First-principles data

Q: What does harmonic transition-state theory on r2SCAN+rVV10//rev-vdW-DF2 give for the W(110) surface reaction step WCl5(s) + AlH3(s) → AlH3Cl(s) + WCl4(s), with (s) denoting an adsorbed surface species (remark: the same calculation in rev-vdW-DF2 missed its lab check on barriers; the barrier may be far too high, as the path may not begin at the reactant's lowest pose; only an estimate, as no saddle converged)?
A: The log10 of the forward reaction rate per site in s⁻¹ at unit coverages and 200 °C is 0.1, the log10 of the forward reaction rate per site in s⁻¹ at unit coverages and 300 °C is 2.3, the log10 of the forward reaction rate per site in s⁻¹ at unit coverages and 400 °C is 3.9 and the log10(k_rev/s⁻¹) at 300 °C, per site at unit coverages is -5.6.

Task: estimate the r2SCAN meta-GGA result for an O atom (bonded to 2 In and 1 Ga; 3.17 Å from the defect) at interstitial H (charge -1; as H on metal; nearest metals Zn at 1.7 Å, In at 1.9 Å, Zn at 2.3 Å, Zn at 2.9 Å and Ga at 3.1 Å) in non-crystalline In–Ga–Zn oxide with [In]:[Ga]:[Zn] = 1:1:2 (remark: not checked against measurements; a learned potential made the glass; usually not the lowest form at this charge; includes a lasting rearrangement of the glass; without the cell's charged background, about 0.2 eV higher per unit of positive charge; with the core hole its sign may differ).
Answer: O 1s XPS binding energy shift (initial-state approximation) referenced to the mean of all O sites in the defect-free film -0.46 eV and O 1s binding energy shift without final-state effects, relative to the same atom in the absence of the defect -0.20 eV

Q: What does TASK on r2SCAN geometries give for F-doped ZnO (P63mc, 6.25% of O sites substituted, 2.6×10²¹ cm⁻³) (neutral dopants on a regular lattice, r2SCAN cell of the dopant-free crystal, SOC off) (remark: not checked against measurements)?
A: The E_F − E_C is 1.681 eV.

Task: estimate the PBEsol + harmonic transition-state theory on rescaled r2SCAN geometries and vibrations result for hydrogen hopping between interstitial positions in CW (P-6m2) (tunneling neglected, along the fastest direction [001], p(H2) = 1 bar, assuming a dilute solution and no compound formation) (remark: not checked against measurements).
Answer: common logarithm of the permeability coefficient in atoms per metre per second at 100 °C 5.4, common logarithm of the permeability coefficient in atoms per metre per second at 400 °C 11.8 and common logarithm of the permeability coefficient in atoms per metre per second at 800 °C 14.9

Task: estimate the HSE06-D3//r2SCAN+rVV10 result for H2 on dehydrated amorphous SiO2 with strained, exposed Si and 1.4 free OH/nm² (non-dissociative adsorption, θ = 0.69 nm⁻²) (remark: the same calculation in r2SCAN+rVV10 missed its lab check; one small patch, and a learned potential made the glass; the surface is metastable, as it has a lower form).
Answer: energy of adsorption, negative when adsorption is favorable -0.11 eV

Task: estimate the RPBE result for a single palladium atom on the (0001) face of cobalt (unreacted with the surface) (remark: the same calculation in r2SCAN+rVV10 missed its lab check).
Answer: binding energy relative to the free atom (positive = bound) 2.84 eV

Q: What does r2SCAN on HSE06 geometries give for N_i in beta-N4Si3 (charge -2, spin 1/2, about C1 symmetry, nucleus: Si with 5 N at 1.77 to 1.86 Å, 1.79 Å from the atom with the most spin) (remark: this charge is never the stable one; the isotropic part lacks core polarization)?
A: The ²⁹Si isotropic hyperfine coupling constant is 36.4 MHz and the ²⁹Si anisotropic hyperfine parameter b (with A∥ = a + 2b) is -3.39 MHz.

Q: What does r2SCAN+rVV10//rev-vdW-DF2 give for dissociation of adsorbed SiF4 into SiF3* and F* on Si-terminated t-MoSi2(112) (tetragonal) (remark: not checked against measurements)?
A: The reaction energy relative to isolated adsorbed species, without coadsorbate interactions is -1.02 eV.

Q: What does ωB97M-V//ωB97X-D3(BJ) give for gaseous WSF2 (name: difluorosulfidotungsten)?
A: The spin multiplicity of the ground state is 1.

Q: What does PBEsol on r2SCAN+rVV10 geometries give for the 180° domain boundary on (10-10) in wurtzite Al0.083In0.917N (IDB* boundary (zigzag), random-alloy model with 216 sites, one configuration only) (remark: not checked against measurements)?
A: The domain wall energy is 211 mJ/m² and the average activation energy per unit wall area for moving a flat domain wall by one step is 388 mJ/m².

Task: estimate the HSE06 on r2SCAN+rVV10 geometries result for tetragonal (P42/nmc) Hf0.5Zr0.5O2 with Al on 6.25% of the cation sites, Ga on 6.25% of the cation sites and compensating vacancies on 3.12% of the O sites (stress-free, one quasi-random Hf14Zr14Al2Ga2O62 cell) (remark: the same calculation in r2SCAN+rVV10 missed its lab check; the polar phase is strongly distorted; the tetragonal cell is distorted, and is tetragonal only on average).
Answer: energy relative to the polar orthorhombic Pca2_1 phase -33.6 meV per formula unit

Q: What does HSE06 on r2SCAN geometries (VASP) give for substitutional S on the P site at the (111) intrinsic stacking fault in AlP (F-43m) (net charge +1 e) (remark: not checked against measurements; uncertain by about 0.005 eV from the potential step across the fault)?
A: The dopant segregation energy at the site closest to the fault plane, taken from the side of the polar fault with the lower dopant energy, negative values meaning segregation is favored is 0.045 eV and the dopant segregation energy at the most favorable site near the fault, taken from the side of the polar fault with the lower dopant energy, negative values meaning segregation is favored is -0.001 eV.